DFT results

When Co1 Ni1 Si4 (space group P4/mmm) is calculated with DFT-PBEsol, the modulus of elasticity in shear is 83 GPa and the elastic modulus (E) is 215 GPa. We ran DFT-r2SCAN on Al2 B8 Co7 Fe2(114) (space group I-4m2) and found that its surface energy per unit area is 2.19 J/m². We ran r²SCAN+rVV10 on Ba5 O4 (space group Immm) and found that its bulk modulus B is 50 GPa. When KTl5O3 (space group P31m) is calculated with HSE06 with spin-orbit coupling where it matters, averaged at 300 K, the average effective mass of holes with the HSE06 hybrid functional is 0.67 m_e.